Calculated properties

Within GGA-PBEsol, Fe (Fm-3m) (remark: doubtful) is found to have a DOS within ~0.4 eV of EF of 1.647 states/eV per atom.

rock-salt HfN (Fm-3m) was studied in vdW-DF, where its DOS within ~0.4 eV of EF equals 0.313 states/eV per atom.

Within GGA-PBEsol, cubic K1 Li3 (Fm-3m) is found to have a DOS within ~0.4 eV of EF of 0.584 states/eV per atom, a Hill shear modulus of 0.97 GPa, a Young's modulus (Voigt–Reuss–Hill average) of 2.80 GPa, a largest normal-mode wavenumber at the simulation cell's Brillouin-zone center of 205.2 cm^-1 and a Voigt-Reuss-Hill Poisson ratio ν_VRH of 0.447.

Within r²SCAN, tetragonal Al2 Co1 Ru1 (P4/mmm) (1 + 1 superlattice) is found to have a DOS within ~0.4 eV of EF of 0.489 states/eV per atom, a Hill shear modulus of 126.5 GPa, a Young's modulus (Voigt–Reuss–Hill average) of 314.8 GPa, a direction-averaged Drude plasma frequency of 5.452 eV, a free-carrier plasma energy in the ab plane of 5.655 eV and a Drude plasma frequency for light polarized along c of 5.023 eV.

tetragonal Sb2 Ti1 (I4/mcm) was studied in r²SCAN, where its DOS within ~0.4 eV of EF equals 0.342 states/eV per atom.

rock-salt NbC (Fm-3m) was studied in GGA-PBEsol, where its DOS within ~0.4 eV of EF equals 0.360 states/eV per atom, its direction-averaged Drude plasma frequency equals 7.580 eV and its orientation-averaged ρλ product equals 7.088 10⁻¹⁶ Ω m².

Within GGA-PBE, rhombohedral B6 Mo2 Nb1 (R-3m) is found to have a DOS within ~0.4 eV of EF of 0.390 states/eV per atom, a Hill shear modulus of 166.5 GPa, a Young's modulus (Voigt–Reuss–Hill average) of 419.7 GPa, a largest normal-mode wavenumber at the simulation cell's Brillouin-zone center of 868.4 cm^-1, a formation energy referenced to the P6/mmm phases of NbB2 and MoB2 of -10.18 meV atom⁻¹ and a Voigt-Reuss-Hill Poisson ratio ν_VRH of 0.260.

cubic C3 Hf4 N1 (Pm-3m) was studied in GGA-PBEsol (remark: doubtful), where its DOS within ~0.4 eV of EF equals 0.179 states/eV per atom.

Within rSCAN, La2PSe (P4/mmm) is found to have a DOS within ~0.4 eV of EF of 0.358 states/eV per atom.

hexagonal Li1 Zn3 (P6_3/mmc) was studied in GGA-PBEsol (remark: doubtful), where its DOS within ~0.4 eV of EF equals 0.238 states/eV per atom.

Within GGA-PBE, Sc4Se3N (Pm-3m) is found to have a DOS within ~0.4 eV of EF of 0.476 states/eV per atom.

Within GGA-PBEsol, cubic N3 Sc4 Se1 (Pm-3m) is found to have a DOS within ~0.4 eV of EF of 0.157 states/eV per atom, a Hill shear modulus of 118.2 GPa, a Young's modulus (Voigt–Reuss–Hill average) of 285.1 GPa, a largest normal-mode wavenumber at the simulation cell's Brillouin-zone center of 522.1 cm^-1, a Voigt-Reuss-Hill Poisson ratio ν_VRH of 0.206 and a speed of sound (longitudinal, polycrystalline) of 8.257 km/s.